First-principles data

Formula	Space group	Theory	V/N [Å³/atom]
La<sub>2</sub>Pd<sub>6</sub>Ga	C2/m, No. 12	GGA-PBEsol	18.5
lead diselenide	Pa-3, No. 205	SevenNet-l3i5 (machine-learned potential)	32.0
Ag<sub>3</sub>PSe<sub>4</sub>	P-43m, No. 215	N12	24.9
Sc12Ir2TeSe3	P-6	PET-OMAD-S (machine-learned potential)	19.9